DFT results

CaAuF₄ [I4/mcm], Ca_Au×, 24-atom cell, from the pure elements
functional: PBEsol
energy of formation: -9.17 eV

PtCu6 [R-3], (11-20) surface, 10.2 Å film
functional: PET-OMAD-S (machine-learned potential)
surface energy per unit area: 1.85 J/m2

K₂PdSe₂ [Immm], V_Se×, 35-atom cell, from the pure elements
functional: SCAN+rVV10
remark: doubtful: it includes the strain energy of another functional's geometry
energy of formation: 2.83 eV

Rb₂Li₂Zn₂Te₃S [C2]
functional: HSE06
mean separation ⟨d⟩ between tellurium and its 4 closest neighbors: 2.730 Å
mean separation ⟨d⟩ between sulfur and its 4 closest neighbors: 2.416 Å

YSiTe₃, Si_Te× in a sheet, 40-atom cell
functional: r2SCAN
out-of-plane distance between the outermost atoms: 3.950 Å
largest displacement magnitude among host-lattice atoms: 0.085 Å

Mg3La4Sc [P4/mmm]
functional: PET-OMat-S (machine-learned potential)
bulk modulus K: 33 GPa

YbZnSn [P6₃mc], (112̄0) facet, 9.2 Å film
functional: HSE06
remark: doubtful: it includes the strain energy of another functional's geometry
surface energy per unit area: 0.96 J/m2

Rh₅Co [P3̄m1]
functional: PBEsol
mean density of states in a window of roughly ±0.2 eV centred on EF: 1.276 states/eV per atom
DOS spin polarization near EF: -6.96 %
Voigt–Reuss–Hill shear modulus: 162.5 GPa
Young's modulus (Voigt–Reuss–Hill average): 408.5 GPa
C11: 532.2 GPa
C12: 174.1 GPa

Pt₅PdTe₆S₆ [Cm]
functional: LDA
remark: doubtful: it includes the strain energy of another functional's geometry
mixing enthalpy with respect to C2/m Pt₅PdS₁₂ and C2/m Pt₅PdTe₁₂: 59.14 meV per atom

CaSn₂Se₃ [C2/m]
functional: r2SCAN
lattice parameter a: 7.349 Å
lattice parameter b: 12.80 Å
unit cell dimension c: 4.249 Å
mass per unit volume: 5.236 g/cm³
average nearest-neighbor distance: 2.988 Å
conventional unit-cell parameter β: 125.3 deg

InGaSe₂ [Imm2]
functional: LDA
remark: doubtful: it includes the strain energy of another functional's geometry
formation energy from the elements: -0.51 eV per atom

Ag₄Sn [I4/m], (101) facet, 10.6 Å film
functional: SevenNet-l3i5 (machine-learned potential)
surface energy per unit area: 0.71 J/m2

Nb₂V₃Ru₃ [Cmmm]
functional: r2SCAN
mean density of states in a window of roughly ±0.4 eV centred on EF: 0.902 states/eV per atom

MgCdIn₄O₈ [C2/m], Pb_In (6-fold site), 1 in 8
functional: r²SCAN+SOC
remark: doubtful: it includes the strain energy of another functional's geometry
ΔE_sub: 2.94 eV

HfZrNb2Si2 [I4mm], (100) surface, 7.6 Å film
functional: vdW-DF3-opt1
mean density of states in a window of roughly ±0.2 eV centred on EF: 1.179 states/eV per atom

ZrNb₅C₅ [P1̄]
functional: HSEsol
mean density of states in a window of roughly ±0.4 eV centred on EF: 0.294 states/eV per atom

Zr₂Ti₂As₄TeSe₃ [C2]
functional: r2SCAN
mean density of states in a window of roughly ±0.4 eV centred on EF: 0.233 states/eV per atom
mixing enthalpy with respect to Imm2 ZrTiAs₂Te₂ and Imm2 ZrTiAs₂Se₂: 15.91 meV per atom

MgMnPd₆ [I4mm], (100) facet, 9.7 Å film
functional: r2SCAN
work function: 4.66 eV

Nb₂W₂Mo₃ [C2/m], (001) facet, 14.1 Å film
functional: HSE06
remark: doubtful: it includes the strain energy of another functional's geometry
surface energy per unit area: 3.66 J/m2

SrIrZn2 [P63/mmc], (10-10) surface, 11.2 Å film
functional: r2SCAN
average nearest-neighbor distance: 2.686 Å
slab thickness between the outermost nuclei: 9.751 Å
shortest interatomic distance d_min: 2.509 Å

HfSb2 [P4/nmm]
functional: HSE06
remark: doubtful
mean density of states in a window of roughly ±0.4 eV centred on EF: 0.301 states/eV per atom

NbWAl₆ [C2/m]
functional: PET-OMat-S (machine-learned potential)
remark: without LO-TO splitting
top zone-centre optical mode: 366 cm^-1

Sn₅Ge₄Si [Cm], V_Sn× (site 5 of 5), 30-atom cell, from the pure elements
functional: PET-OMAD-S (machine-learned potential)
energy of formation: 1.99 eV

PbSnO3 [R-3c], (11-20) surface, 11.6 Å film
functional: HISS
EA: 3.63 eV

BaGa [P6₃/mmc], V_Ga×, 24-atom cell, Ba-rich
functional: SCAN
remark: doubtful: it includes the strain energy of another functional's geometry
energy of formation: 0.06 eV

IrPd₅ [P6̄m2], (112̄0) facet, 8.2 Å film
functional: HSE06
remark: doubtful: it includes the strain energy of another functional's geometry
surface energy per unit area: 1.62 J/m2

HfNbMn2 [P4/mmm]
functional: LDA
mean density of states in a window of roughly ±0.2 eV centred on EF: 0.874 states/eV per atom
mean carrier speed at the Fermi energy: 3.525 10⁵ m/s
largest local magnetic moment (spin contribution): 0.001 μ_B

TiPd, (010) film, about 11 Å thick (on the ordered crystal's own axes), with Ni for the outermost Pd
functional: HSE06
work function: 3.99 eV

V₂HfMoO₈ [Cmm2], (010) facet, 10.0 Å film
functional: LDA
mean density of states in a window of roughly ±0.2 eV centred on EF: 0.580 states/eV per atom
DOS spin polarization near EF: 49.92 %
largest local magnetic moment (spin contribution): 1.374 μ_B

Ca2Pd2Au3 [C2/m], (001) surface, 12.8 Å film
functional: r2SCAN
work function: 4.43 eV

CdHgZn₂Te₄ [Pm]
functional: Stillinger-Weber (force field)
bulk modulus K: 48 GPa

La₆As₂P₃Se [P1̄], V_P× (site 1 of 2), 36-atom cell
functional: HSE06
mean density of states in a window of roughly ±0.4 eV centred on EF: 0.255 states/eV per atom